Q: What does HSE06 give for ZnMgSeS in I4_1md?
A: The calculated direct gap Eg,dir is 1.896 eV.

Q: What does HSE12 give for CdBeSe2 in Cm (pressurized to 0.5 GPa)?
A: The calculated direct gap Eg,dir is 2.796 eV.